{"formula": "C4H10Br2CuN10", "sg": "P-1, no. 2", "case": "pressure: 2 GPa", "xc": "HSEsol", "magnetic moment per atom [Bohr magnetons per atom]": 0.04}
{"formula": "TiBi", "sg": "Pm-3m, no. 221", "xc": "optB88-vdW", "calculated electronic band gap [eV]": 0.00}
{"formula": "UFe3B2", "sg": "P6/mmm", "case": "+1.5% biaxial strain in the (0001) plane", "xc": "r²SCAN", "mean density of states in a window of roughly ±0.2 eV centred on E_F [states/eV per atom]": 0.491, "E_strain [meV per atom]": 8.401, "⟨σ_∥⟩ (tension positive) [GPa]": 8.238}
{"formula": "LiAlS2", "sg": "R3m", "xc": "TASK", "orientationally averaged effective hole mass (harmonic average) [mₑ]": 0.849}
{"formula": "CrRh2", "sg": "I4/mmm, no. 139", "xc": "AM05", "E_form [eV atom⁻¹]": -0.08}
{"formula": "La2NiGaO6", "sg": "C2/m, no. 12", "case": "NM calculation", "xc": "GGA-PBEsol", "average volume per atom [Å³ per atom]": 11.3}
{"formula": "Pt4NiCu5", "sg": "C2/m", "xc": "BEEF-vdW", "average volume per atom [Å³ per atom]": 13.7}
{"formula": "RhCo3Ni2Cu6", "sg": "I4/mmm", "xc": "MACE-MPA-0 (machine-learned potential)", "lowest ω_opt(Γ) (< 0 if imaginary) [cm^-1]": 90.67}
{"formula": "cadmium telluride", "sg": "Pm-3m, no. 221", "xc": "HSE", "calculated electronic band gap [eV]": 0.00, "experimental value": "CdTe (F-43m): band gap 1.56 eV (bulk)"}
{"formula": "Ca2SeF2", "sg": "P-3m1", "case": "on the lattice of Ca2SF2", "xc": "DFT-LDA", "incompressibility [GPa]": 96}
{"formula": "Cu7Ag", "sg": "P-6m2, no. 187", "xc": "PBEsol+D3(BJ)", "remark": "doubtful: it includes the strain energy of another functional's geometry", "E_form [eV atom⁻¹]": 0.08}
{"formula": "Sc5MnPd4", "sg": "P4/mmm", "xc": "MS0", "E_form [eV atom⁻¹]": -0.79}